Simulation summary

rev-vdW-DF2 gives the clean MgO(100) surface with an adsorbed Ru_4 cluster (lowest form found, unreacted with the surface) (remark: the same calculation in r2SCAN+rVV10 missed its lab check) a −E_form per atom of the adsorbed cluster, relative to isolated adatoms (positive = stable) of 2.43 eV, a dissociation energy for loss of one atom as an isolated adatom of 3.72 eV, a formation energy per metal atom (reference: bulk metal) of 3.29 eV, a cluster binding energy per atom with respect to atoms in vacuum (> 0 if bound) of 3.87 eV and an E_2 + E_2 − EN (adsorbed clusters, N the total number of atoms) of 3.99 eV.